r²SCAN+rVV10 predicts that R-3c InF3(10-14) on R-3c Al2O3(11-23) has an ideal work of separation (W_sep) of 2.20 J m⁻², a shortest distance across the interface of 1.72 Å and an interface dipole (ID) of 1.61 eV. r²SCAN+rVV10 with HSE06 band edges predicts that an InF₃(01-12)/CaSnF₆(01-12) junction has a valence band lineup (InF₃ measured from CaSnF₆) of 0.402 eV and a conduction band lineup (InF₃ measured from CaSnF₆) of -1.13 eV. r2SCAN meta-GGA predicts that VMgO₂ (space group I4₁/amd) has a volume of 9.6 Å³/atom. r2SCAN meta-GGA gives Be₄Pt₅Ca₂ (space group Fmmm) a bulk modulus of 120 GPa. a dielectric-dependent hybrid + SOC predicts that a NaSbO₃/PbTiO₃ heterostructure (substrate: LSAT(001)) has a valence band lineup (NaSbO₃ measured from PbTiO₃) of -2.21 eV, a calculated Eg(NaSbO₃) of 3.63 eV and a calculated Eg(PbTiO₃) of 2.30 eV. r²SCAN+rVV10 predicts that R-3m NaLuS2(0001) on R-3m RbDyO2(10-14) has an ideal work of separation (W_sep) of 0.705 J m⁻², a shortest distance across the interface of 2.17 Å and an interface dipole (ID) of -0.638 eV. r²SCAN+rVV10 with HSE06 band edges predicts that HfMo₂(110)/rhombohedral LaAlO₃(11-20) (remark: this method failed a lab check: a barrier's change between two metals on one substrate) has an n-type SBH of 1.31 eV and a p-type SBH of 3.93 eV. r2SCAN meta-GGA predicts that Ir₂YSi₂ (space group I4/mmm) has an E_form of -1.18 eV per atom.